Simulation summary

With r2SCAN, we obtain for an O atom (bonded to 1 In, 2 Ga and 1 Zn; 2.93 Å from the defect) at an O vacancy (charge 0; the missing O was bonded to 1 In, 1 Ga and 1 Zn; nearest metals Zn at 1.7 Å, Ga at 1.7 Å, In at 2.5 Å, Ga at 2.6 Å and In at 2.9 Å) in amorphous InGaZnO4 (remark: not checked against measurements; a learned potential made the glass; includes a lasting rearrangement of the glass; with the core hole its sign may differ) a ΔE_B(O 1s, initial state) with respect to the pristine-film O average of -0.10 eV and an initial-state O 1s core-level binding energy shift relative to the same atom in the defect-free structure of 0.10 eV.